Calculations on a tin substitutional on tantalum in cubic perovskite KTaO<sub>3</sub> (1-in-8 replacement) with r²SCAN+D3(BJ) (remark: doubtful) yield a net spin moment of the cell of 0.332 μB and a largest spin moment on one atom of 0.032 μB.
With HSE06+D3, we obtain for a sheet of TiSn2S2Se4 in C2/m (2 layers) a computed smallest direct gap of 1.164 eV.
Calculations on a neutral arsenic-on-indium antisite defect (site 3 of 4) in ordered InP<sub>0.875</sub>As<sub>0.125</sub> in Pmmm (32-atom supercell, referenced to the pure elements) with PET-MAD-S 1.6 (machine-learned potential) yield a formation energy of 0.7 eV.
With PBEsol, we obtain for a neutral silver-on-selenium antisite defect in AgCu<sub>2</sub>SbSe<sub>4</sub> in I-42m (32-atom supercell, referenced to the pure elements) a formation energy of 1.2 eV.
With r²SCAN+SOC, we obtain for a (11-20) slab of CaScPt<sub>2</sub>Ga<sub>2</sub> intermetallic in P-3m1 (film thickness 8.7 Å) a work function of 3.9 eV.
With LDA, we obtain for a (110) slab of MgZrPd<sub>2</sub> intermetallic in P4/mmm (film thickness 9.1 Å) a computed band gap of 0.0 eV.
Calculations on a zinc substitutional on copper in Pt<sub>3</sub>CuAl<sub>2</sub> intermetallic in P4/mmm (1-in-4 replacement) with PBEsol yield a density of states within about 0.4 eV of the Fermi level of 0.310 states/eV per atom.
Calculations on a tin substitutional on aluminum (site 1 of 3) in Ca<sub>2</sub>IrPt<sub>3</sub>Al<sub>4</sub> intermetallic in C222 (1-in-12 replacement) with r²SCAN yield a substitution energy of 0.9 eV.
Calculations on a (11-20) slab of BaPd<sub>2</sub>Ga intermetallic in R-3m (film thickness 6.6 Å) with r²SCAN yield a work function of 3.2 eV.
With LDA, we obtain for indium magnesium selenide (In<sub>8</sub>MgSe<sub>7</sub>) in Cm (near configuration) a computed gap between filled and empty levels of 0.000 eV.
With SevenNet-0 (machine-learned potential), we obtain for Au<sub>5</sub>Cu<sub>4</sub> intermetallic in I4/mmm a bulk modulus of 141 GPa.
With HSE06, we obtain for the (11-20) surface of Hf4C2AsTe in P-6m2 (6.9 Å film) a computed band gap of 0.0 eV.
With SevenNet-0 (machine-learned potential), we obtain for TiCo4Ni4 in I4/mmm a formation energy of -0.1 eV/atom.
Calculations on a (11-20) slab of nickel copper fluoride (NiCuF<sub>6</sub>) in R-3 (film thickness 7.3 Å) with PBEsol (remark: doubtful) yield a computed band gap of 0.0 eV.
With PBEsol, we obtain for the (010) surface of FeCo3Pd3 in Imm2 (5.3 Å film) a computed band gap of 0.0 eV.
With PBEsol, we obtain for the neutral oxygen vacancy (site 2 of 2) in orthorhombic perovskite ScCrO<sub>3</sub> (40-atom host supercell) (remark: not the ground state) a computed widest gap near the Fermi level of 0.614 eV and a computed gap between filled and empty levels of 0.614 eV.